DFT results

LAK on r2SCAN geometries predicts that Se-substituted AlP (F-43m, P-site dopant fraction 6.25%, dopant concentration 1.5×10²¹ cm⁻³) (neutral dopants on a regular lattice, r2SCAN cell of the dopant-free crystal, SOC off) (remark: the same calculation in HSE06 missed its lab check) has a computed change in the band gap on doping (between the host-like band edges) of 0.043 eV.
TASK on r2SCAN geometries predicts that calcium-doped InSb (F-43m) with a dopant concentration of 4.5×10²⁰ atoms/cm³ (3.12% of the indium replaced) (non-SOC calculation, ordered array of charge-neutral dopants, undoped r2SCAN+rVV10 cell parameters) (remark: the same calculation in HSE06 missed its lab check) has a computed change in the band gap on doping (between the host-like band edges) of 0.095 eV.
TASK on r2SCAN geometries predicts that InGaZnO4 (R3m) with S on 1.56% of the O sites (7.7×10²⁰ cm⁻³) (crystal with Ga and Zn in separate layers, periodic array of neutral dopants, site beside 1 Ga and 3 Zn, at the undoped r2SCAN lattice, site symmetry 3m, no spin-orbit coupling) (remark: the same calculation in HSE06 missed its lab check; another form is close in energy, and other methods may prefer it) has a computed change in the band gap on doping (between the host-like band edges) of -0.141 eV.
TASK on r2SCAN geometries predicts that InAlP2 (P-4m2) with Mg on 12.5% of the Al sites (1.4×10²¹ cm⁻³) (ordered alloy, periodic array of neutral dopants, at the undoped r2SCAN lattice, no spin-orbit coupling) (remark: the same calculation in HSE06 missed its lab check; the band edge that is followed isn't the host's outermost in this method) has a computed change in the band gap on doping (between the host-like band edges) of 0.013 eV.
LAK on r2SCAN geometries predicts that anatase TiO2:Ta (I41/amd) with Ta_Ti on 1.56% of Ti sites, 4.6×10²⁰ cm⁻³ (neutral dopants on a regular lattice, r2SCAN cell of the dopant-free crystal, SOC off) (remark: the same calculation in HSE06 missed its lab check) has a computed change in the band gap on doping (between the host-like band edges) of 0.035 eV.
r2SCAN predicts that Y-doped InGaZnO4 (R3m, 6.25% of In sites, 7.7×10²⁰ cm⁻³) (ordered uncharged dopants in a crystal with separate gallium and zinc layers, r2SCAN-optimized lattice of the undoped material, spin-orbit effects ignored) (remark: the same calculation in HSE06 missed its lab check) has a computed change in the band gap on doping (between the host-like band edges) of 0.080 eV.
TASK on r2SCAN geometries gives zinc-doped GaP (F-43m) with a dopant concentration of 3.9×10²⁰ atoms/cm³ (1.56% of the gallium replaced) (neutral dopants on a regular lattice, r2SCAN cell of the dopant-free crystal, SOC off) (remark: the same calculation in HSE06 missed its lab check) a computed change in the band gap on doping (between the host-like band edges) of -0.033 eV.
r2SCAN on r2SCAN+rVV10 geometries gives 2H-WS2 (P63/mmc) with a substitutional Ge_S density of 7.7×10²⁰ cm⁻³ (2.08% of the S sublattice) (3D bulk layered phase, charge-neutral ordered dopants, undoped r2SCAN+rVV10 cell, 3m dopant site, no spin-orbit) (remark: not checked against measurements; another form is close in energy, and other methods may prefer it; its carriers are neither clearly free nor bound) a computed change in the band gap on doping (between the host-like band edges) of -0.053 eV.
LAK on r2SCAN geometries gives Nb-doped MgZnO2 (Pmc2₁), 6.25% Nb_Mg, 1.3×10²¹ cm⁻³ (ordered alloy, periodic dopants in charge state q = 0, undoped lattice parameters from r2SCAN, w/o SOC) (remark: the same calculation in HSE06 missed its lab check) a computed change in the band gap on doping (between the host-like band edges) of 0.007 eV.
r2SCAN gives AlP (F-43m) with Mg on 1.56% of the Al sites (3.8×10²⁰ cm⁻³) (periodic array of neutral dopants, at the undoped r2SCAN lattice, no spin-orbit coupling) (remark: the same calculation in HSE06 missed its lab check) a computed change in the band gap on doping (between the host-like band edges) of -0.042 eV.
HSE06 on r2SCAN geometries gives InP (F-43m) with Ga on 3.12% of the In sites (6.1×10²⁰ cm⁻³) (periodic array of neutral dopants, at the undoped r2SCAN+rVV10 lattice, no spin-orbit coupling) (remark: this method missed its lab check) a computed change in the band gap on doping (between the host-like band edges) of -0.022 eV.
HSE06 on r2SCAN geometries predicts that cubic BN (F-43m) doped with Si on 6.25% of the B sites (5.3×10²¹ cm⁻³) (neutral dopants on a regular lattice, r2SCAN cell of the dopant-free crystal, SOC off) (remark: this method missed its lab check) has a computed change in the band gap on doping (between the host-like band edges) of -0.465 eV.
LAK on r2SCAN geometries gives Si-doped GaAlAs2 (P-4m2, 1.4×10²¹ cm⁻³, 12.5% of Al sites substituted) (ordered alloy, periodic dopants in charge state q = 0, undoped lattice parameters from r2SCAN, w/o SOC) (remark: the same calculation in HSE06 missed its lab check) a computed change in the band gap on doping (between the host-like band edges) of -0.026 eV.
r2SCAN gives α-Ga2O3 (R-3c) with Si on 1.56% of the Ga sites (6.5×10²⁰ cm⁻³) (periodic array of neutral dopants, at the undoped r2SCAN lattice, no spin-orbit coupling) (remark: the same calculation in HSE06 missed its lab check) a computed change in the band gap on doping (between the host-like band edges) of -0.030 eV.
LAK on r2SCAN geometries gives ZnSe (F-43m) with Cl on 6.25% of the Se sites (1.4×10²¹ cm⁻³) (periodic array of neutral dopants, at the undoped r2SCAN lattice, no spin-orbit coupling) (remark: the same calculation in HSE06 missed its lab check) a computed change in the band gap on doping (between the host-like band edges) of -0.061 eV.
r2SCAN predicts that cubic SrTiO3:H (Pm-3m) with H_O on 1.23% of O sites, 6.2×10²⁰ cm⁻³ (neutral dopants on a regular lattice, r2SCAN cell of the dopant-free crystal, SOC off) (remark: the same calculation in HSE06 missed its lab check) has a computed change in the band gap on doping (between the host-like band edges) of 0.094 eV.